First-principles data

TiLiNaTeO6 (R3); DFT (PBEsol) (remark: doubtful); average electron effective mass: 0.87 mₑ
HgMnRb2Cl6 (Fm-3m), (100) surface, 7.2 Å thick layer; DFT (r2SCAN) (remark: not the ground state; doubtful: the run may have ended in a false, metastable or unconverged electronic or spin state); net magnetization: 0.3 μB per atom
CaAgCu4 (F-43m), Hf substituting for Ca, 1 in 4; hybrid DFT (HSE06); substitutional energy: 0.2 eV
SnBa2Te3 (P-1), point defect P_{Te} (5-fold site), site fraction 1/18; r2SCAN+rVV10 (remark: doubtful: it includes the strain energy of another functional's geometry); substitutional energy: 2.1 eV
Ga5Co6Hf (Cmmm); DFT (r2SCAN); ΔHf: -0.3 eV atom⁻¹
Al2TaZr3C2 (Cm); DFT (r2SCAN); volume per atom: 16 Å^3/atom
Ir3Ru (R-3m), (10-10) surface, 7.8 Å thick layer; DFT (r2SCAN); workfunction: 5.1 eV
Ba2CdPoO6 (Fm-3m), P substituting for Po, 1 in 4; hybrid DFT (HSE06); theoretical widest DOS gap near the Fermi level EF: 1.533 eV; theoretical highest occupied to lowest unoccupied eigenvalue gap: 0.422 eV; total spin magnetic moment of the cell: 1 Bohr magnetons; largest on-site spin moment: 0.157 Bohr magnetons
wolframite-type MgWO4 (P2/c), Ag substituting for W, 1 in 4; GAM; total spin magnetic moment of the cell: 1 Bohr magnetons; largest on-site spin moment: 0.391 Bohr magnetons
Mo3TaS7Te (P3m1); GAM; DOS within ~0.4 eV of EF: 0.286 states/eV per atom
TlThTe2Br (P21/m), (001) surface, 9.1 Å thick layer; hybrid DFT (HSE06); theoretical minimum vertical band gap: 2.479 eV
Pb3RuO6 (Cmc21), point defect v_{O}^× (site 1 of 4), 40-atom simulation cell, with respect to the elemental phases; r2SCAN+rVV10; E_f: 1.7 eV
Ca2Pd3Sb (P63/mmc); PET-OMat-S (machine-learned potential) (remark: without LO-TO splitting); highest Γ-point phonon frequency: 209 1/cm
BaRuV2O8 (P-3m1), (10-10) surface, 9.5 Å film; HISS; net magnetization: 0.2 μB per atom
MgNiO3 (R-3), (0001) surface, 9.0 Å film; PET-OMAD-S (machine-learned potential); surface energy γ: 0.8 J/m2
FeBaSi3, (100) film, thickness: approx. 8 Å, indexing: ordered cell, substitution: Cu for outermost Fe; DFT (r2SCAN); DOS within ~0.2 eV of EF: 0.471 states/eV per atom
RhGe4 (P3121), (10-10) surface, 8.9 Å film; HISS; theoretical Eg: 0.0 eV [experiment: bulk RhGe4 (hexagonal, P3121): band gap 0 eV (a metal, no gap)]
PtPd6Ag (Fm-3m), Cd substituting for Pd, 1 in 24; hybrid DFT (HSE06); DOS within ~0.4 eV of EF: 0.876 states/eV per atom
Zn2Au2YMg (P-3m1), (11-20) surface, 6.7 Å thick layer; HSEsol; workfunction: 4.2 eV
iron platinum (Pmma), point defect v_{Fe}^×, 32-atom simulation cell; DFT (PBEsol); DOS within ~0.4 eV of EF: 0.857 states/eV per atom; spin polarization near the Fermi level: 1.03 %; total spin magnetic moment of the cell: 2.864 Bohr magnetons; largest on-site spin moment: 2.897 Bohr magnetons
Au5Ag (P-6m2); DFT (PBEsol); DOS within ~0.4 eV of EF: 0.290 states/eV per atom
InPd2O4 (I41/a), point defect v_{In}^×, 28-atom simulation cell; PBEsol+DMFT; largest persistent d-electron local moment in the paramagnet: 0.158 Bohr magnetons; largest instantaneous d-shell magnetic moment: 1.136 Bohr magnetons
PdLi2TeO6 (R3), point defect Sb_{Te}, site fraction 1/4; DD-r2SCANH; theoretical widest DOS gap near the Fermi level EF: 3.050 eV; theoretical highest occupied to lowest unoccupied eigenvalue gap: 0.752 eV; total spin magnetic moment of the cell: 1 Bohr magnetons; largest on-site spin moment: 0.175 Bohr magnetons
MgSr2P2 (Cmc21); DFT (PBEsol); volume per atom: 26 Å^3/atom
AlCuRu (F-43m), point defect Rh_{Ru}, site fraction 1/8; DFT (PBEsol) (remark: doubtful: the moment doesn't fit the electron count, so bands are partly filled on this k-mesh); total spin magnetic moment of the cell: 0.777 Bohr magnetons; largest on-site spin moment: 0.087 Bohr magnetons
La2BiO2 (I4/mmm), V substituting for La, 1 in 10; DFT (r2SCAN); substitutional energy: 4.2 eV
AlYCO (R-3m), point defect N_{C}, site fraction 1/8; hybrid DFT (HSE06); theoretical widest DOS gap near the Fermi level EF: 1.057 eV; theoretical highest occupied to lowest unoccupied eigenvalue gap: 0.000 eV
Al2NbHf3C2 (P3m1); DFT (r2SCAN); length of lattice vector a: 3.213 Å; lattice constant c: 14.29 Å; ρ: 9.181 g/cm3; mean nearest-neighbour (NN) spacing: 2.414 Å; min. internuclear distance: 2.222 Å
Cu2Pt (I41/amd), (001) surface, 11.1 Å thick layer; r2SCAN+SOC; DOS within ~0.2 eV of EF: 0.486 states/eV per atom
PtLaAs (P63/mmc), point defect Ag_{Pt}, site fraction 1/8; AM05; DOS within ~0.4 eV of EF: 0.490 states/eV per atom
MgAl2Se4 (I-42m); DFT (LDA); ΔHf: -1.0 eV atom⁻¹
TiHf3S6Se2 (Cm), sheet, 1-layer; rev-vdW-DF2; cleaving energy: 0.3 J/m2